Calculated properties

formula; space group; method; formation energy [eV per atom]
La3CSb; Pm-3m; DFT-LDA; -0.50
LiZrIrPb; F-43m; MS2; -0.57
HfNb2N; P4/nmm; GGA-PBEsol; -0.89
RbSrTlCl6; P312; r²SCAN+D4; -1.88
HfTi3Ge2; I4mm; PET-OMAD-S (machine-learned potential); -0.70
Al5P4Sb; Imm2; GGA-PBEsol; -0.45
Ti2InS; R3m; BLYP; -0.69
In3Al2As5; R3m; PET-OMat-S (machine-learned potential); -0.30